Ag3Ni4Co (space group Cmmm) by N12 => volume 13 Å³ per atom
PbAl2ZrO6 (space group P-3m1) by HISS+SOC => theoretical smallest direct gap 2.873 eV, hole mass (harmonic mean over directions) 1.599 m_e
Rh3Cr (space group Pm-3m), Pt-on-Rh substitution, 4.17% Pt by r²SCAN => density of states within about 0.4 eV of the Fermi level 1.012 states/eV per atom, spin polarisation near the Fermi level 23.88 %, net spin moment of the cell 13.28 μB, largest spin moment on one atom 2.808 μB
Fe3B (space group Pnma), (010) surface, 9.8 Å film by HSE (remark: doubtful: it includes the strain energy of another functional's geometry) => surface energy 2.4 J/m²